Within r2SCAN on HSE06 geometries, a substitutional N impurity at the O site adjacent to a substitutional Mo impurity at the In site in bixbyite In2O3 (Ia-3, cubic) (charge +1, spin 1/2, on the In site with 6 O at a mean 2.19 Å, about C1 symmetry, nucleus: Mo with 1 N at 1.76 Å and 5 O at 1.99 to 2.21 Å, part of the defect and with the most spin) (remark: transition-metal guests' couplings missed their lab check; the orbital term is left out, and may be large) is found to have an a_iso for molybdenum-95 of 94.1 MHz and an anisotropic ⁹⁵Mo hyperfine constant b (A∥ = a + 2b) of 29.6 MHz. Interstitial Mo in GaN (charge +2, spin 1, about Cs symmetry, nucleus: Mo with 6 N at 2.08 to 2.43 Å and 5 Ga at 2.31 to 2.69 Å, part of the defect and with the most spin) was studied in r2SCAN on HSE06 geometries (remark: transition-metal guests' couplings missed their lab check; the orbital term is left out, and may be large), where its a_iso for molybdenum-95 equals 74.3 MHz and its anisotropic ⁹⁵Mo hyperfine constant b (A∥ = a + 2b) equals -9.87 MHz.